Simulation summary

Calculations on P4/nmm ZrSiS(001) on Pmmn Cu3Al(001) with r²SCAN+rVV10 yield a work of separation of 1.03 J/m2, a d$_{min}$ (film–substrate) of 2.31 angstrom and a contact potential across the interface of 0.108 eV. With r²SCAN+rVV10, we obtain for In(001) deposited on AlN(11$\bar{2}$0) (remark: this method failed a lab check: work of separation) a work of separation of 1.05 J/m2. Calculations on P-3m1 HfS2(0001) on R-3m B6O(0001) with r²SCAN+rVV10 yield a work of separation of 0.724 J/m2, a d$_{min}$ (film–substrate) of 1.86 angstrom and an interface dipole of 1.03 eV. Calculations on cubic TaN(100) deposited on Cr(100) with r²SCAN+rVV10 yield a work of separation of 3.68 J/m2, a d$_{min}$ (film–substrate) of 1.94 angstrom and a contact potential across the interface of 0.263 eV. With r²SCAN+rVV10, we obtain for C-type Pr$_{2}$O$_{3}$(110) deposited on CuGaS$_{2}$(101) a work of separation of 1.16 J/m2, a d$_{min}$ (film–substrate) of 1.81 angstrom and an interface dipole of -1.83 eV. With r²SCAN+rVV10, we obtain for Cu$_{2}$CdSiTe$_{4}$(110) deposited on Hf$_{2}$N$_{2}$S(01$\bar{1}$1) a work of separation of 0.631 J/m2, a d$_{min}$ (film–substrate) of 1.89 angstrom and an interface dipole of -0.0200 eV. With r²SCAN+rVV10, we obtain for NaHF$_{2}$(01$\bar{1}$2) deposited on hexagonal CdSe(11$\bar{2}$0) a work of separation of 0.229 J/m2, a d$_{min}$ (film–substrate) of 2.41 angstrom and an interface dipole of -0.854 eV. Calculations on Fm-3m CaSe(100) on R-3m CdCN2(11-20) with r²SCAN+rVV10 yield a work of separation of 0.620 J/m2, a d$_{min}$ (film–substrate) of 2.46 angstrom and an interface dipole of 0.0680 eV. With r²SCAN+rVV10, we obtain for SrTl(110) deposited on Ni$_{2}$In$_{3}$(10$\bar{1}$0) a work of separation of 1.65 J/m2, a d$_{min}$ (film–substrate) of 2.57 angstrom and a contact potential across the interface of -1.14 eV. With r²SCAN+rVV10, we obtain for two-layer Ta$_{2}$Se$_{3}$ (remark: this method failed a lab check: work of separation) a work of separation of 0.331 J/m2. Calculations on Pnma Pd3B(110) on P63/mmc TiSe(10-10) with r²SCAN+rVV10 yield a work of separation of 2.07 J/m2, a d$_{min}$ (film–substrate) of 2.27 angstrom and a contact potential across the interface of 0.962 eV. Calculations on NiB(010) deposited on TaN(11$\bar{2}$0) [P$\bar{6}$2m] with r²SCAN+rVV10 yield a work of separation of 2.27 J/m2 and a d$_{min}$ (film–substrate) of 1.90 angstrom. With r²SCAN+rVV10, we obtain for LiF(100) deposited on BAs(110) a work of separation of 0.225 J/m2, a d$_{min}$ (film–substrate) of 2.99 angstrom and an interface dipole of -0.308 eV. Calculations on P63/mmc Zr(0001) on Pm-3m Sc3InN(111) with r²SCAN+rVV10 yield a work of separation of 4.15 J/m2, a d$_{min}$ (film–substrate) of 2.27 angstrom and a contact potential across the interface of -0.0868 eV. With r²SCAN+rVV10, we obtain for Pm-3m Na3OCl(110) on I-42d CuGaSe2(110) a work of separation of 0.285 J/m2, a d$_{min}$ (film–substrate) of 2.81 angstrom and an interface dipole of -1.07 eV. Calculations on ZrS$_{3}$(001) deposited on CuAlS$_{2}$(110), lattice match 2 with r²SCAN+rVV10 yield a work of separation of 0.167 J/m2, a d$_{min}$ (film–substrate) of 2.56 angstrom and an interface dipole of -0.659 eV. Calculations on Al(110) deposited on LaSn$_{3}$(110) with r²SCAN+rVV10 yield a work of separation of 1.47 J/m2, a d$_{min}$ (film–substrate) of 2.77 angstrom and a contact potential across the interface of 0.706 eV. With r²SCAN+rVV10, we obtain for Mg(0001) deposited on hexagonal Si$_{3}$N$_{4}$(10$\bar{1}$0) (remark: this method failed a lab check: work of separation) a work of separation of 2.24 J/m2. Calculations on PdCoO$_{2}$(01$\bar{1}$2) deposited on BaAg$_{2}$(011) with r²SCAN+rVV10 yield a work of separation of 1.63 J/m2, a d$_{min}$ (film–substrate) of 2.40 angstrom and a contact potential across the interface of 2.69 eV. With r²SCAN+rVV10, we obtain for a Cu$_{3}$Au(111) coating on rock salt-structured TiN(001) a work of separation of 1.74 J/m2, an adhesion work (no more than twice the surface energy of the metal) of 1.74 J/m2, a wetting angle of 86.1 deg and a metal–substrate distance of 2.57 angstrom. Calculations on hexagonal Si$_{3}$N$_{4}$(10$\bar{1}$0) deposited on NaLuS$_{2}$(10$\bar{1}$4), lattice match 2 with r²SCAN+rVV10 yield a work of separation of 1.71 J/m2, a d$_{min}$ (film–substrate) of 2.17 angstrom and an interface dipole of 0.261 eV. Calculations on Pnma LaInO3(110) on Pbcn CaNb2O6(100) with r²SCAN+rVV10 yield a work of separation of 1.58 J/m2, a d$_{min}$ (film–substrate) of 2.27 angstrom and an interface dipole of 1.24 eV. With r²SCAN+rVV10, we obtain for a Cr(110) coating on HfO$_{2}$(110) (polar orthorhombic hafnia type) (remark: this method failed a lab check: a work of adhesion's change between two substrates) a work of separation of 2.26 J/m2, an adhesion work (no more than twice the surface energy of the metal) of 2.26 J/m2 and a wetting angle of 106 deg. With r²SCAN+rVV10, we obtain for Nb$_{2}$B$_{3}$(111) deposited on VH$_{2}$(110) a work of separation of 3.16 J/m2, a d$_{min}$ (film–substrate) of 1.63 angstrom and a contact potential across the interface of 0.334 eV.